Calculated properties

Compound  System  Functional  Minimum Ru–Ru bond length [Å]  Longest Ru–Ru bond length [Å]  Surface–adsorbate Ru–N bond length [Å]
uncovered (0001) face of ruthenium  surface Ru atom (bonded to 9 Ru, and to N of the adsorbate; level with the adsorbate-free surface's top heavy atom) beside intact adsorbed pyridine, surface concentration Γ = 0.99 nm⁻²  r2SCAN+rVV10  2.58  2.78  2.08